Simulation summary

Q: What does r²SCAN give for a N vacancy complexed with Si-site Hf in beta-Si<sub>3</sub>N<sub>4</sub> (charge -1, on the N site with 3 Si at 1.73 Å, atom: N with 2 Si at 1.68 to 1.69 Å and 1 Hf at 2.05 Å, 2.1 Å from the defect) (remark: the vacancy's electrons may be shared out unevenly)?
A: The ground-state Bader charge of N is -2.15 e and the shift in the QTAIM atomic charge of N from its value in the defect-free crystal is 0.16 e.

Task: estimate the r²SCAN result for Br<sub>i</sub> diffusion in orthorhombic RhSi (Pnma) (in its stable configuration Br displaces Si and occupies its site, at the highest-energy transition state for 3D diffusion, Br coordinated by 3 Rh and 3 Si, host Si off its regular sites).
Answer: energy ħω of the lower of the two Br modes transverse to the diffusion path (frozen lattice) 27 meV and vibrational quantum of Br for the higher of two modes orthogonal to the reaction coordinate (rigid host) 41 meV

Q: What does r2SCAN molecular dynamics give for a recoiling S atom in MoS<sub>2</sub> (2H, 3-fold Mo-coordinated PKA, 150 atoms, T = 0 K, r2SCAN+rVV10 lattice constants, PKA direction [-1 0.24 0.76 0.03] at 38° to a bond, impact parameter 0.9 Å on the S atom 3.0 Å ahead) (remark: not checked against measurements)?
A: The displacement threshold energy E<sub>d</sub> for creating a stable defect of any kind is 18.0 eV and the threshold displacement energy for Frenkel pair formation (not necessarily involving the struck atom) is 18.0 eV.

Task: estimate the RPBE//PBE0-D3(BJ) result for the gas-phase reaction CH3CH2NH2 → CH2NH2 + CH3 (remark: not checked against measurements).
Answer: ΔH_298K of reaction 303.7 kJ/mol

Q: What does LDA give for tetragonal (P42/nmc) ZrO2 with Y on 6.25% of the cation sites and Mo on 3.12% of the cation sites (stress-free, one quasi-random Zr29Y2MoO64 cell) (remark: not checked against measurements)?
A: The mean optical dielectric constant is 5.60.

Task: estimate the LC-ωPBE-D3(BJ)/SMD//B3LYP-D4 result for the aqueous oxidation of the Si-Si bond of SiH<sub>2</sub>F-SiH<sub>3</sub> (a silicon cluster model) by H<sub>2</sub>O<sub>2</sub> with F⁻ (+3 explicit H2O, [preassociated etchant] = 1 M, stepwise oxidation) (remark: this method missed its lab check; no saddle was found, so a constrained structure stands in for it).
Answer: ΔG‡(TS1) vs. separated reactants (Si–O formation + H transfer, 25 °C) 39.6 kJ/mol

Q: What does GGA-PBEsol give for randomly placed Cu atoms on Al sites in cubic Al (Fm-3m) (5.8 for every 100 atomic sites of the perfect crystal)?
A: The theoretical density is 3.05 g/cc and the ΔV/V<sub>0</sub> vs. the defect-free crystal with equal site count (uncertainty ≥ 0.5 percentage points) is -2.2 %.

Q: What does PBEsol on HSE06 geometries give for a substitutional Zn dopant in cubic C (Fd-3m) (+1 charge state, S = 3/2, nearly tetrahedral (Td) symmetry) (remark: such values missed their lab check; not corrected for spin contamination; values under 150 MHz may be the supercell's)?
A: The ZFS parameter D (spin-spin only) is 0.00 MHz and the absolute value of the rhombic ZFS parameter E (spin-spin part) is 0.00 MHz.

Task: estimate the r2SCAN on HSE06 geometries result for an interstitial F atom complexed with Si-site vanadium in 4H-SiC (4H polytype, charge -1, spin 1/2, on the hexagonal site of Si, about Cs symmetry, nucleus: Si with 4 C at 1.84 to 1.89 Å, 3.11 Å from the atom with the most spin, mean of 2 alike) (remark: the isotropic part lacks core polarization).
Answer: ²⁹Si isotropic hyperfine coupling constant -20.3 MHz and ²⁹Si anisotropic hyperfine parameter b (with A∥ = a + 2b) -0.96 MHz

Q: What does r2SCAN+rVV10//rev-vdW-DF2 give for Ni(TMEDA)Cl<sub>2</sub>* + AlI<sub>2</sub>* → Ni(TMEDA)Cl* + AlClI<sub>2</sub>* on Al-terminated NiAl(100) (tmeda: tetramethylethylenediamine) (remark: the same calculation in rev-vdW-DF2 missed its lab check; an adsorbate has partly split; the barrier may be far too high, as the path may not begin at the reactant's lowest pose; only an estimate, as no saddle converged; further bonds break past the saddle)?
A: The activation barrier from reactants adsorbed at infinite separation is 1.24 eV.

Task: estimate the r²SCAN result for Li<sub>i</sub> diffusion in hexagonal V<sub>2</sub>AlC (P6<sub>3</sub>/mmc) (remark: a structure wasn't relaxed in its final electronic state).
Answer: local magnetic moment on Li in the transition state 0 μ_B, transition-state relaxation volume 11.9 Å^3, minimum Li-Al distance at the transition state 2.04 angstrom and minimum Li-V distance at the transition state 2.42 angstrom

Q: What does HSE06 on r2SCAN geometries give for an O atom (bonded to 3 Ga; 3.81 Å from the defect) at an O vacancy holding two H (charge +2; as one H on metal and a hydroxyl; the missing O was bonded to 3 Ga; nearest metals Ga at 1.9 Å, Ga at 2.3 Å, Ga at 2.5 Å, Ga at 2.7 Å and Ga at 2.9 Å) in Ga<sub>2</sub>O<sub>3</sub> with an amorphous structure (remark: such values missed their lab check; a learned potential made the glass)?
A: The NQCC C_Q for ¹⁷O is 5.26 MHz.